DFT results

Q: What does transition-state theory on r2SCAN+rVV10 give for the reaction Si-O + HBr → Si-Br + H-O of one molecule with one Si-O bond in amorphous Si2N2O (at one 1.62 Å bond picked for a low transition state, with the attacked Si bonded to 2 O and 2 N, and the leaving O to 2 Si at an angle of 120° to the bond) (remark: not checked against measurements; a learned potential made the glass; may be several orders of magnitude too high; rough, as the saddle's unstable mode wasn't resolved; the attacked bond doesn't fully break; a higher saddle may lie on the way; no tunnelling or back reaction)?
A: The log10 of the rate constant in s⁻¹ (once the molecule is beside the bond, 25 °C) is 5.4 and the log10 of the rate per bond in s⁻¹ (in equilibrium with the gas at 1 bar, 25 °C) is -10.7.

Q: What does LDA give for polar Pca2₁ Hf0.5Zr0.5O2 containing Y on 6.25% of cation sites together with compensating O-site vacancies on 1.56% of O sites ((001) film, -3% epitaxial strain, one Hf15Zr15Y2O63 SQS supercell) (remark: not checked against measurements)?
A: The lattice constant a is 5.051 Å, the lattice constant b is 4.862 Å and the lattice constant c is 5.157 Å.

Task: estimate the r2SCAN+rVV10 result for the reaction Mo(cht)(CO)3 → Mo(cht)(CO)2* + CO* (Mo(cht)(CO)3 = tricarbonyl(cycloheptatriene)molybdenum) at a full inhibitor layer of butylphosphonic acid (bound by BuPO3H2 → PC4H10O3* + ½ H2; 5.9 per nm²) on Mo(110) (clean surface) (lateral cell area: 1.54 nm²) (remark: not checked against measurements; a structure isn't fully relaxed; a surface atom is drawn up, over an unknown barrier; from a constrained structure, not a true saddle).
Answer: transition-state energy (relative to the separated reactants) 5.69 eV, activation barrier (from the adsorbed state) 6.18 eV and shift of the transition-state energy by the inhibitor (inhibited less uninhibited surface, each at its best site) 11.29 eV

Q: What does RPBE//rev-vdW-DF2 give for RuF5(ads) on Ru(0001) (remark: the same calculation in rev-vdW-DF2 missed its lab check)?
A: The adsorption energy (negative if bound) is -2.82 eV and the formation energy (against Ru(s), HF(g) and H2(g)) is 1.34 eV.

Task: estimate the B2GP-PLYP-D3(BJ)//ωB97X-D3(BJ) result for the gas-phase dissociative electron attachment e⁻ + InH(NH3) → InH⁻ + NH3 (remark: not checked against measurements).
Answer: thermochemical threshold energy at 0 K 0.13 eV

Q: What does HSE06 give for an O vacancy near the interface of the (001) face of monoclinic HfO2 on amorphous SiO2 (depth 1.7 Å into m-HfO2 measured from interface 2, 3 Hf neighbours) (remark: one site in one model; not converged with the cell's size; this method missed its lab check; includes rebonding)?
A: The vertical level above valence band of monoclinic HfO2 (charge +2 to +1) is 5.62 eV, the relaxation energy after the vertical transition (charge +2 to +1) is 1.50 eV, the vertical level above valence band of monoclinic HfO2 (charge +1 to +2) is 2.24 eV, the relaxation energy after the vertical transition (charge +1 to +2) is 1.88 eV and the mass-weighted displacement ΔQ between the charge states (+2/+1) is 15.7 amu^½ Å.

Q: What does ωB97M-V/SMD//B3LYP-D4 give for the first transition state in the aqueous cleavage of the Ge-H bond of GeH(GeH3)2-H (a cluster model of germanium) by water (helped by ethylenediamine) (3 further explicit waters, etchant at 1 mol/L, associative path; at this point: Ge-O forms)?
A: The Ge-H Wiberg bond order (bond to the leaving group) is 0.94, the intrinsic atomic orbital charge on the central Ge is 0.31 e, the intrinsic atomic orbital charge on the leaving H is -0.10 e and the Ge-O Wiberg bond order (forming bond) is 0.22.

Task: estimate the ωB97M-V/SMD//B3LYP-D4 result for the Si-N cleavage reaction in the SiN_x wet etch by aqueous H3PO4 (model cluster Si(NH2)3-NHSiF3) (associative pathway, 3 additional explicit waters, etchant concentration 1 mol/L) (remark: this method missed its lab check; the change with temperature is unreliable; probably overstates the barrier, as another protonated group would leave first; ωB97M-V's Si-N barriers are far below those from measured etch rates).
Answer: Gibbs energy barrier at 80 °C (largest rise from the reactants or any minimum reached first, even off the path) 129.5 kJ/mol, log10 of the Eyring rate per bond in s⁻¹ (80 °C, 1 mol/L of etchant) -6.3, Gibbs energy barrier at 160 °C (largest rise from the reactants or any minimum reached first, even off the path) 131.2 kJ/mol and log10 of the Eyring rate per bond in s⁻¹ (160 °C, 1 mol/L of etchant) -2.9

Task: estimate the r2SCAN+rVV10 result for single-layer SnSe with the SnS-type structure (at +2% strain along the zigzag axis with the other axis held, in a form with the cell's two metals shifted opposite ways, on the polar form's lattice) (remark: not checked against measurements).
Answer: energy relative to the polar form 64.29 meV per 4-atom cell

Q: What does r2SCAN+rVV10//rev-vdW-DF2 give for SiF3I_ads → SiF2I_ads + F_ads on silicon-terminated Mo3Si(110) (remark: the same calculation in rev-vdW-DF2 missed its lab check; DFT didn't follow the whole path)?
A: The activation barrier from the adsorbed reactant is 0.86 eV and the energy of the transition state relative to the gas-phase reactant is 0.33 eV.

Task: estimate the ωB97M-V//ωB97X-D3(BJ) result for gaseous Zr(OH)3 (name: trihydroxozirconium).
Answer: Zr 4d share of the orbital emptied by vertical ionization 62 %, Zr 5s share of the orbital emptied by vertical ionization 34 % and root-mean-square radius of the orbital emptied by vertical ionization 1.6 Å

Q: What does HSE06-D3//r2SCAN+rVV10 give for adsorbed CF4 on unpassivated Ge(100) with a p(2×2) buckled-dimer reconstruction (molecular adsorption, coverage 0.78 nm⁻²) (remark: the same calculation in r2SCAN+rVV10 missed its lab check)?
A: The adsorption energy (negative if bound) is -0.17 eV.

Q: What does CCSD(T)//ωB97X-D3(BJ) give for gaseous SnI2 (name: tin diiodide) (remark: not checked against measurements)?
A: The vertical ionization energy is 8.83 eV, the adiabatic ionization energy (the cation is rearranged) is 8.75 eV and the adiabatic electron affinity is 1.91 eV.

Task: estimate the B3LYP-D4/C-PCM result for TS2 (WO2(OH)-OWO2OH + HBr, W–O cleavage, WO3 cluster model, aq.) (3 further explicit waters, etchant at 1 mol/L, its parts already together, a path on which the metal first binds the new group; at this point: W-O breaks).
Answer: W-O distance (bond to the leaving group) 3.297 Å and magnitude of the imaginary frequency 74 cm-1

Task: estimate the r2SCAN ΔSCF on r2SCAN+rVV10 geometries result for a Si atom (in C3H9Si; bonded to 3 C, and to N of the surface) of the adsorbed product of the step N-H* + SiMe3(NMe2) → N-SiMe3* + HNMe2 on TiN(111) with NH adsorbed at 100% of the lattice positions that the next N atoms would occupy (surface coverage 1.08 nm⁻²) (remark: not checked against measurements; an idealized termination; the product may have lower forms; the hole is probably overscreened in this small cell).
Answer: core-level Si 2p3/2 binding-energy shift (relative to Si bonded to N and 3 C in gaseous SiMe3(NMe2), after adding the adsorbate-free surface's work function) -2.43 eV and final-state (screening) part of the Si 2p3/2 shift (relative to Si bonded to N and 3 C in gaseous SiMe3(NMe2), after adding the adsorbate-free surface's work function) -1.91 eV

Task: estimate the r2SCAN+rVV10 result for a free-standing (0001) film of 5 cation layers cut from layered hexagonal (P63/mmc) AlN (indexing cell: 3.3 × 3.3 × 4.1 Å, adsorbates: none) (remark: not checked against measurements).
Answer: spacing between cation layers 1 and 2 (counted from the surface, mean of both faces) 2.002 Å and spacing between cation layers 2 and 3 (counted from the surface, mean of both faces) 2.071 Å

Q: What does PBE0-D3(BJ) give for the gas-phase reaction ZrCpCl3 → ZrCpCl2 + Cl?
A: The Zr-Cl distance to the leaving ligand in the reactant is 2.355 Å, the total Wiberg-Mayer bond order to the leaving ligand is 0.98, the relaxed force constant of the bond that breaks is 215 N/m, the Bader charge on the leaving ligand in the reactant is -0.63 e and the electronic dissociation energy to unrelaxed fragments is 495 kJ/mol.

Task: estimate the r²SCAN result for the (501)[010] symmetric tilt grain boundary in θ-CuAl2 (remark: may include another fault beside the boundary).
Answer: shortest Al-Al distance 2.58 Å, shortest Al-Cu distance 2.40 Å and shortest Cu-Cu distance 2.38 Å

Q: What does PBEsol on r2SCAN geometries give for the recoil ejection of F from the surface of Si(100)-(2×1):H surface (initially one H per dimer atom) with HF added at a coverage of 1.7 nm⁻² (primary knock-on atom F, 0.13 Å deeper than the outermost atom, 1 F–Si bond to the slab, directed along the normal toward vacuum, 1.18 nm² cell, 0 K) (remark: the same calculation in r2SCAN missed its lab check on differences between elements' cohesive energies)?
A: The frozen-atom removal energy (to take neutral F far away with every atom frozen) is 6.61 eV.

Q: What does r2SCAN+rVV10 give for one H2 molecule in hydrogen-containing amorphous carbon (36 at.% H, cell formula C96H54) (saddle point at one cell's diffusion bottleneck, centred 1.87 Å from the closest atom of the pristine glass, with a shortest contact of 1.81 Å (H–H)) (remark: the glass is a bond-switching model)?
A: The harmonic wavenumber of the guest with the glass held still (highest mode) is 4410 cm-1, the harmonic wavenumber of the guest with the glass held still (2nd highest mode) is 680 cm-1, the harmonic wavenumber of the guest with the glass held still (3rd highest mode) is 490 cm-1, the harmonic wavenumber of the guest with the glass held still (4th highest mode) is 350 cm-1 and the harmonic wavenumber of the guest with the glass held still (5th highest mode) is 190 cm-1.

Task: estimate the rev-vdW-DF2//r2SCAN+rVV10 result for butyl(dimethylamino)dimethylsilane adsorbed on Cu(111) (clean surface) (lateral cell area: 1.48 nm²) (remark: this method missed its lab check on desorption).
Answer: molecular adsorption energy (negative if bound) -0.95 eV

Q: What does r2SCAN-D4//ωB97X-D3(BJ) give for the RuOF2 + O⁻ channel of DEA to gaseous RuO2F2 (remark: not checked against measurements)?
A: The thermochemical threshold energy at 0 K is 2.69 eV.

Q: What does HISS + one-dimensional multiphonon theory with HSE06 coupling give for N at an interstitial site (N_i) in 4H-SiC [P6_3mc] (total spin moment of 0 μB in the +1 charge state and 1 μB in the 0 charge state) (remark: depends on where the coupling is taken; such values missed their lab check badly, and real capture can be far faster)?
A: The direct multiphonon capture cross-section at 300 K (hole capture at charge 0) is 8.4e-17 cm².

Q: What does r²SCAN give for substitutional Ge on the Mg site (Ge_Mg) in rutile MgF2 [P4_2/mnm]?
A: The unpaired electrons (charge +2) is 0.0, the unpaired electrons (charge 0) is 0.0, the unpaired electrons (charge -1) is 1 and the local moment on the Ge atom (charge -1, in its PAW sphere) is 0.40 μB.